Calculated properties

When an O atom (neighbours Ga at 1.92 Å (which has 4 O), In at 2.21 Å (5 O), In at 2.32 Å (5 O), In at 2.48 Å (6 O); 3.15 Å from the defect) at an O vacancy holding one H (charge +1; as H on metal; the missing O was bonded to 2 In and 2 Ga; nearest metals Ga at 1.9 Å, In at 2.3 Å, Ga at 2.4 Å, In at 2.5 Å and Ga at 3.4 Å) in amorphous In-Ga mixed oxide with a molar In-to-Ga ratio of 3:1 is calculated with r2SCAN (remark: such values missed their lab check; a learned potential made the glass; the structure isn't a minimum in HSE06; includes a lasting rearrangement of the glass), the ¹⁷O C_Q is 2.79 MHz and the EFG tensor asymmetry is 0.73. We ran r2SCAN ΔSCF on r2SCAN+rVV10 geometries on an S atom (bonded to H and C, and to Al of the surface; donating an H bond to O) of intact adsorbed EtSH on bare α-Al2O3(1-102) (coverage 0.82 per nm²) (remark: its lab check passed, but had no case like this; at best metastable, as a reacted form is lower) and found that its S 2p3/2 core-level binding energy (CLBE, from the surface's pre-adsorption vacuum level, aligned to one measured peak) is 168.81 eV. We ran HSE06 on the Ag_i defect in HZO in P-1 (an ordered alloy) and found that its shortest Ag–O separation, defect charge +3 is 1.95 Å, its shortest Ag–O separation, defect charge +2 is 2.07 Å, its shortest Ag–O separation, defect charge +1 is 2.13 Å and its shortest Ag–O separation, defect charge -1 is 2.12 Å. We ran LAK on r2SCAN geometries on an O atom (bonded to 3 In and 1 Zn; 3.69 Å from the defect) at interstitial H (charge +1; as a hydroxyl; nearest metals Ga at 2.3 Å, In at 2.5 Å, Ga at 2.8 Å, In at 2.9 Å and Zn at 3.0 Å) in amorphous indium gallium zinc oxide with an atomic ratio of In:Ga:Zn = 5:1:3 (remark: such values missed their lab check; a learned potential made the glass; includes a lasting rearrangement of the glass) and found that its ¹⁷O C_Q is 2.17 MHz. When the bimolecular gas-phase exchange Sc(C2H5)Br2 + Zn(C2H5)2 → Sc(C2H5)2Br + Zn(C2H5)Br is calculated with CCSD(T)//ωB97X-D3(BJ) (remark: not checked against measurements), the ΔH of reaction at 298 K is 52.6 kJ mol⁻¹. When a Si dangling bond (backed by one Ge, one O and one Si) with added OH near the interface of SiO2 on Si0.5Ge0.5(001) strained to Si (0.7 Å into the Si0.5Ge0.5 from interface 2) is calculated with HSE06 (remark: one site in one model), the spin-only total magnetic moment of the supercell, charge state 0 is 0.00 μB. When Mn on Ga's site next to P on N's site in wurtzite GaN in P63mc (charge +2, spin 1, about C3v symmetry, nucleus: Ga with 4 N at 1.92 to 2.04 Å, 3.25 Å from the atom with the most spin, mean of 6 alike) is calculated with HSE06 (remark: the isotropic part lacks core polarization), the A_iso(⁶⁹Ga) is 27.4 MHz and the Ga-69 dipolar hyperfine constant A_dip (A∥ = A_iso + 2A_dip) is 1.07 MHz. When the aqueous conversion of [Hf(HPO4)(H2PO4)(OH)3(H2O)]²⁻ (octahedral, singlet, ligand bound by 2 phosphoryl O, protonated at phosphoryl O ×3) to [Hf(H2PO4)2(OH)4]²⁻ (octahedral, singlet, ligand bound by 2 phosphoryl O, protonated at phosphoryl O ×4) (balanced by liquid water; ligand, in any protonation state: phosphate) is calculated with ωB97M-V/SMD//B3LYP-D4 with 12 explicit outer waters and a learned potential's vibrations (remark: not checked against measurements; unsure by about 10 kJ/mol), the standard Gibbs free energy change at 25 °C is 40.0 kJ mol⁻¹. We ran TASK on missing O atom near the interface of a SiO2 film on Si(111) (1.9 Å into the amorphous SiO2 from interface 1, at a site bonded to 2 Si) (remark: one site in one model; shallow levels aren't counted) and found that its stable charge state throughout the Si band gap is 0.00 e. When the Y_Hf-Si_Hf complex in baddeleyite-type hafnium oxide (charge 0, spin 1/2, about C1 symmetry, nucleus: O with 3 Hf at 2.05 to 2.13 Å, 2.72 Å from the atom with the most spin) is calculated with HSE06 (remark: a lower, rearranged state exists), the local p-channel spin population (PAW-sphere projection) is 0.013 electrons. When SiH3SiH2 adsorbed on Si-terminated NbSi2(10-12) precovered with 13.7 Si per nm² (1.53 nm² cell) is calculated with r2SCAN+rVV10//rev-vdW-DF2 (remark: the same calculation in rev-vdW-DF2 missed its lab check on clean surfaces; an adsorbed state may be short-lived; the layer has a lower arrangement that the search missed; the clean surface was searched harder than the layer), the change in adsorption energy relative to the clean surface (positive = weaker binding) is 0.67 eV. When the reaction Si-O + HBr → Si-Br + H-O of one molecule with one Si-O bond in a-SiO2 (1 OH per 6 Si, Si36O75H6 supercell) (at one 1.61 Å bond picked for a low product, with the attacked Si bonded to 4 O, and the leaving O to 2 Si at an angle of 141° to the bond) is calculated with r2SCAN+rVV10 (remark: this method missed its lab check on reaction energies; the glass is a bond-switching model), the energy of reaction from the separated gas molecule and glass, negative when energetically favored is -0.13 eV. We ran r2SCAN with a full core hole on an O atom (of a hydroxyl; neighbours Ga at 1.97 Å (which has 5 O), Ga at 2.03 Å (5 O); H at 0.976 Å; 0.98 Å from the defect) at interstitial H (charge +1; as a hydroxyl; nearest metals Ga at 2.5 Å, Ga at 2.5 Å, Ga at 2.7 Å, Ga at 2.7 Å and Ga at 2.8 Å) in amorphous In-Ga-Zn oxide (In:Ga:Zn = 1:4:1) (1 eV broadening, energy scale calibrated to ZnO's measured peak) (remark: such values missed their lab check; a learned potential made the glass) and found that its leading-edge position of the O K-edge XAS at σ_abs = 0.25 Mb is 534.01 eV, its O K-edge XAS intensity-weighted average energy (IWAE, 528–548 eV) is 539.75 eV, its energy of the 1st of 2 peaks in the oxygen K-edge X-ray absorption spectrum is 536.1 eV and its energy of the 2nd of 2 maxima in the oxygen K-edge X-ray absorption spectrum is 543.5 eV. When the reaction SiHCl3(g) → SiHCl2* + Cl* (dissociative adsorption) at the two atoms of one dimer (bare Si and bare Si) on 3C-SiC(001)-2×1 with H on all other surface sites (1.52 nm² cell) is calculated with HSE06-D3(BJ)//r2SCAN+rVV10 (remark: not checked against measurements), the pre-reaction adsorption energy, negative when bound is -0.77 eV and the energy change on going from the separated reactants to the product is -3.38 eV. We ran PBEsol on a 2-atom Mg cluster on the bare (001) surface of tetragonal, β-Mo2N-type W2N (unreacted with the surface) (remark: the same calculation in r2SCAN+rVV10 missed its lab check; the heaped form may be barely stable, or a saddle; the surface is metastable, as it has a lower form) and found that its total energy difference, heaped or upright configuration minus flat-lying configuration is 2.05 eV. We ran r2SCAN molecular dynamics on one impact of a neutral 15 eV Ar atom on (100)-oriented silicon with 13.5 × 10¹⁴ fluorine atoms/cm² added to its bare p(2×2) asymmetric-dimer surface (incident along the normal, aimed at a point 0.1 Å from the highest Si atom, on a line that passes 1.30 Å from F 0.8 Å above the top and 1.50 Å from F 0.6 Å above the top, slab at 0 K) (remark: one trajectory, not a mean) and found that its maximum depth d_max of Ar below the topmost host atom (negative above it) is -1.51 Å, its shortest distance reached between the projectile and any fluorine atom is 1.92 Å and its shortest distance reached between the projectile and any silicon atom is 1.71 Å.